Zr5CuSb3 [P6_3/mcm], hafnium on the zirconium site (Hf_{Zr}) (8-fold site), substituted fraction x = 1/20 by HSE -> substitution energy E_sub 0.44 eV